## MgBa<sub>2</sub>S<sub>2</sub>Br<sub>2</sub> (I4/mmm)
BLYP+D3(BJ) results
Debye temperature (elastic): 226.1 K

## Sn<sub>2</sub>SiC (P3m1), +2% uniaxial strain along [0001], other dimensions held
DFT-HSE06 results
min. optical phonon freq. at Γ (imag. as negative): 65.79 cm⁻¹

## yttrium fluoroselenide (YSeF) (P4/nmm)
DFT-HSE06 results
computed band-gap energy: 1.87 eV

## yttrium gallium oxide (Y<sub>3</sub>GaO<sub>6</sub>) (Cmc2<sub>1</sub>), at 8 GPa
DFT-r2SCAN results
volume: 12.6 Å³ per atom